* H-elimination step cyclo[CCCH$_{2}$CH$_{2}$CHCHCH$_{2}$CH]* → cyclo[CCCH$_{2}$CH$_{2}$CCHCH$_{2}$CH]* + H* on an Rh(211) slab: RPBE//rev-vdW-DF2 (remark: not checked against measurements) surface reaction energy ΔE, each adsorbate in its own cell 0.49 eV
* pseudomorphic Ni/Os(0001): RPBE (remark: the same calculation in r2SCAN+rVV10 missed its lab check on wetting) energy change per atom on transferring metal from its unstrained bulk to monolayer 1 (negative when it wets) -0.19 eV, differential formation energy per atom of monolayer 2 (reference: unstrained bulk metal) 0.18 eV, differential formation energy per atom of monolayer 3 (reference: unstrained bulk metal) 0.19 eV, change in surface energy on adding the first monolayer, relative to the bulk metal -0.46 J m⁻², E$_{b}$(1 ML) = (E$_{slab}$ + N E$_{atom}$ − E$_{ML}$/slab)/N 4.32 eV, ΔE$_{bury}$ per atom (first ML beneath one substrate layer) 0.67 eV
* monoclinic HfO$_{2}$($\bar{1}$11) hydroxylated to 2.3 bridged and 2.3 terminal OH groups/nm², C atom (bonded to 3 H and C; one of 3 alike) of intact adsorbed tBuCOOH, coverage 0.76 × 10¹⁴ cm⁻²: r2SCAN on r2SCAN+rVV10 geometries (remark: at best metastable, as a reacted form is lower) atoms-in-molecules (AIM) charge on C in the ground state -0.03 e, Bader charge of C with the core hole (hole charge included) -1.09 e, ΔN$_{Bader}$ of the adsorbate (core-hole state minus ground state, overestimates charge transfer) 0.09, spread of the C 1s initial-state shifts across like atoms (highest minus lowest) 0.17 eV
* low quartz (O$_{2}$Si), (Zr$_{Si}$ + V$_{O}$) complex, charge -1, spin 1/2, about C1 symmetry, nucleus: Zr with 3 O at 1.98 to 2.01 Å, part of the defect and with the most spin: PBEsol on HSE06 geometries (remark: hardly checked against measurements for such a metal; the orbital term is left out, and may be large; the isotropic part lacks core polarization) b(⁹¹Zr) (axial hf coupling, A∥ = a + 2b) 21.7 MHz
* amorphous In-Ga-Zn-O (In:Ga:Zn = 3:2:1), In atom (bonded to 5 O at 2.04 to 2.24 Å), defect-free quenched configuration #2: HSE06 on r2SCAN geometries (remark: such values missed their lab check, which had only other elements; a learned potential made the glass) quadrupole coupling constant C_Q of ¹¹⁵In -273 MHz
* interstitial La in amorphous InGaZnO$_{4}$, charge state q = +3, arithmetic mean over cells: r2SCAN meta-GGA (remark: a learned potential made the glass) Bader charge of La in the initial state of the migration 2.22 e, total spin magnetic moment at the initial NEB endpoint 0 μ_B, nearest-neighbour distance of La in the initial state of migration 2.30 Å, E$_{strain}$ of the glass (initial state of migration) 4.60 eV
* interstitial H in amorphous In-Ga-Zn oxide (In:Ga:Zn = 1:3:2), mean over 3 sites with 2 Ga around the hydroxyl's O: HSE06 hybrid DFT (remark: a learned potential made the glass; not checked against measurements) minimum single-hop proton migration barrier to another O, q = +1 0.62 eV
* cubic Pt [Fm$\bar{3}$m], interstitial O (O$_{i}$) diffusion, P_H$_{2}$O = P_H$_{2}$ = 1 bar, hypothetical dilute solution with compound formation suppressed: RPBE + harmonic transition-state theory on rescaled r2SCAN geometries and vibrations (remark: the same calculation in r2SCAN missed its lab check on diffusivities; run without spin, though r2SCAN would give the crystal moments) log₁₀ of the permeability Φ (atoms m⁻¹ s⁻¹) at 100 °C -52.5, log₁₀ of the permeability Φ (atoms m⁻¹ s⁻¹) at 400 °C -19.7, log₁₀ of the permeability Φ (atoms m⁻¹ s⁻¹) at 800 °C -4.4